First-principles data

Task: estimate the r2SCAN meta-GGA result for LaPdO3 (Pnma).
Answer: plasma frequency ω_p 3.32 eV, root-mean-square Fermi velocity 4.12 ×10⁵ m/s, product of electrical resistivity ρ and carrier mean free path λ 19.3 ×10⁻¹⁶ Ω m², smallest principal plasma frequency 1.94 eV, highest plasma frequency ω_p in any direction 3.92 eV and figure of merit ρλ along the optimal transport axis 14.0 ×10⁻¹⁶ Ω m²

Q: What does r2SCAN meta-GGA give for monoclinic GeHf2Ni (No. 11)?
A: The plasma frequency ω_p is 3.64 eV, the root-mean-square Fermi velocity is 3.81 ×10⁵ m/s, the product of electrical resistivity ρ and carrier mean free path λ is 14.8 ×10⁻¹⁶ Ω m², the smallest principal plasma frequency is 2.91 eV, the highest plasma frequency ω_p in any direction is 4.15 eV and the figure of merit ρλ along the optimal transport axis is 11.6 ×10⁻¹⁶ Ω m².

Task: estimate the r2SCAN meta-GGA result for orthorhombic Ge3La (No. 63).
Answer: plasma frequency ω_p 4.92 eV, root-mean-square Fermi velocity 8.02 ×10⁵ m/s, product of electrical resistivity ρ and carrier mean free path λ 18.0 ×10⁻¹⁶ Ω m², smallest principal plasma frequency 1.87 eV, highest plasma frequency ω_p in any direction 6.04 eV and figure of merit ρλ along the optimal transport axis 13.0 ×10⁻¹⁶ Ω m²

Task: estimate the r2SCAN+rVV10 result for tetragonal La5SnTe4 (No. 87).
Answer: plasma frequency ω_p 3.74 eV, root-mean-square Fermi velocity 5.95 ×10⁵ m/s, product of electrical resistivity ρ and carrier mean free path λ 21.9 ×10⁻¹⁶ Ω m², smallest principal plasma frequency 3.58 eV, highest plasma frequency ω_p in any direction 4.03 eV and figure of merit ρλ along the optimal transport axis 18.8 ×10⁻¹⁶ Ω m²

Q: What does r2SCAN meta-GGA give for rhombohedral Al6AuGd2Si4 (No. 166)?
A: The plasma frequency ω_p is 3.95 eV, the root-mean-square Fermi velocity is 7.01 ×10⁵ m/s, the product of electrical resistivity ρ and carrier mean free path λ is 23.1 ×10⁻¹⁶ Ω m², the smallest principal plasma frequency is 1.48 eV, the highest plasma frequency ω_p in any direction is 4.72 eV and the figure of merit ρλ along the optimal transport axis is 16.3 ×10⁻¹⁶ Ω m².

Q: What does r2SCAN meta-GGA give for orthorhombic CHf3Te (No. 63)?
A: The plasma frequency ω_p is 2.62 eV, the root-mean-square Fermi velocity is 4.31 ×10⁵ m/s, the product of electrical resistivity ρ and carrier mean free path λ is 32.9 ×10⁻¹⁶ Ω m², the smallest principal plasma frequency is 2.11 eV, the highest plasma frequency ω_p in any direction is 3.02 eV and the figure of merit ρλ along the optimal transport axis is 24.6 ×10⁻¹⁶ Ω m².

Q: What does r2SCAN meta-GGA give for tetragonal Ag2RhZr (No. 139)?
A: The plasma frequency ω_p is 4.42 eV, the root-mean-square Fermi velocity is 7.06 ×10⁵ m/s, the product of electrical resistivity ρ and carrier mean free path λ is 18.9 ×10⁻¹⁶ Ω m², the smallest principal plasma frequency is 3.04 eV, the highest plasma frequency ω_p in any direction is 4.97 eV and the figure of merit ρλ along the optimal transport axis is 14.8 ×10⁻¹⁶ Ω m².

Task: estimate the r2SCAN meta-GGA result for hexagonal AuCu6Ge (No. 187).
Answer: plasma frequency ω_p 5.94 eV, root-mean-square Fermi velocity 7.55 ×10⁵ m/s, product of electrical resistivity ρ and carrier mean free path λ 11.4 ×10⁻¹⁶ Ω m², smallest principal plasma frequency 5.41 eV, highest plasma frequency ω_p in any direction 6.87 eV and figure of merit ρλ along the optimal transport axis 8.68 ×10⁻¹⁶ Ω m²

Q: What does r2SCAN meta-GGA give for orthorhombic Al3La2Sn3 (No. 47)?
A: The plasma frequency ω_p is 5.76 eV, the root-mean-square Fermi velocity is 7.82 ×10⁵ m/s, the product of electrical resistivity ρ and carrier mean free path λ is 12.6 ×10⁻¹⁶ Ω m², the smallest principal plasma frequency is 5.13 eV, the highest plasma frequency ω_p in any direction is 6.25 eV and the figure of merit ρλ along the optimal transport axis is 11.2 ×10⁻¹⁶ Ω m².

Task: estimate the r2SCAN meta-GGA result for monoclinic Au2Cu2Ti (No. 12).
Answer: plasma frequency ω_p 3.27 eV, root-mean-square Fermi velocity 3.60 ×10⁵ m/s, product of electrical resistivity ρ and carrier mean free path λ 18.9 ×10⁻¹⁶ Ω m², smallest principal plasma frequency 2.73 eV, highest plasma frequency ω_p in any direction 3.68 eV and figure of merit ρλ along the optimal transport axis 14.8 ×10⁻¹⁶ Ω m²

Task: estimate the r2SCAN meta-GGA result for Mo2Ni3Si (P63/mmc).
Answer: plasma frequency ω_p 2.07 eV, root-mean-square Fermi velocity 1.59 ×10⁵ m/s, product of electrical resistivity ρ and carrier mean free path λ 20.2 ×10⁻¹⁶ Ω m², smallest principal plasma frequency 1.97 eV, highest plasma frequency ω_p in any direction 2.12 eV and figure of merit ρλ along the optimal transport axis 19.3 ×10⁻¹⁶ Ω m²

Task: estimate the r2SCAN meta-GGA result for tetragonal In2La9Sn (No. 123).
Answer: plasma frequency ω_p 3.12 eV, root-mean-square Fermi velocity 3.32 ×10⁵ m/s, product of electrical resistivity ρ and carrier mean free path λ 18.1 ×10⁻¹⁶ Ω m², smallest principal plasma frequency 2.97 eV, highest plasma frequency ω_p in any direction 3.20 eV and figure of merit ρλ along the optimal transport axis 17.1 ×10⁻¹⁶ Ω m²

Q: What does r2SCAN meta-GGA give for TiCuGeSi (P4/nmm)?
A: The plasma frequency ω_p is 3.88 eV, the root-mean-square Fermi velocity is 4.15 ×10⁵ m/s, the product of electrical resistivity ρ and carrier mean free path λ is 14.5 ×10⁻¹⁶ Ω m², the smallest principal plasma frequency is 3.32 eV, the highest plasma frequency ω_p in any direction is 4.14 eV and the figure of merit ρλ along the optimal transport axis is 13.1 ×10⁻¹⁶ Ω m².

Q: What does r2SCAN meta-GGA give for Sr6Au3Zn (P21/m)?
A: The plasma frequency ω_p is 1.85 eV, the root-mean-square Fermi velocity is 2.67 ×10⁵ m/s, the product of electrical resistivity ρ and carrier mean free path λ is 42.7 ×10⁻¹⁶ Ω m², the smallest principal plasma frequency is 1.54 eV, the highest plasma frequency ω_p in any direction is 2.25 eV and the figure of merit ρλ along the optimal transport axis is 30.9 ×10⁻¹⁶ Ω m².

Q: What does r2SCAN meta-GGA give for monoclinic Ga3GeRh2Sc2 (No. 8)?
A: The plasma frequency ω_p is 4.41 eV, the root-mean-square Fermi velocity is 5.10 ×10⁵ m/s, the product of electrical resistivity ρ and carrier mean free path λ is 13.5 ×10⁻¹⁶ Ω m², the smallest principal plasma frequency is 3.66 eV, the highest plasma frequency ω_p in any direction is 5.08 eV and the figure of merit ρλ along the optimal transport axis is 9.96 ×10⁻¹⁶ Ω m².

Task: estimate the r2SCAN meta-GGA result for 4H hexagonal Ag.
Answer: plasma frequency ω_p 8.98 eV, root-mean-square Fermi velocity 14.2 ×10⁵ m/s, product of electrical resistivity ρ and carrier mean free path λ 8.84 ×10⁻¹⁶ Ω m², smallest principal plasma frequency 8.61 eV, highest plasma frequency ω_p in any direction 9.16 eV and figure of merit ρλ along the optimal transport axis 8.32 ×10⁻¹⁶ Ω m²
When Ag (Fm-3m) is measured, the plasma energy is 9.2 eV (Drude fit with constant interband permittivity).